DFT results

[r²SCAN+rVV10] bare Si0.5Ge0.5(100), with buckled dimers (p(2×2)), surface Si atom (bonded to H, 2 Si and Ge; 0.7 Å below the adsorbate-free surface's top heavy atom) beside intact adsorbed SiHMe3, coverage 0.82 per nm² (remark: one random arrangement of the alloy): d(Si–H) = 1.69 angstrom, d(Si–Si) = 2.35 angstrom, d(Si–Ge) = 2.51 angstrom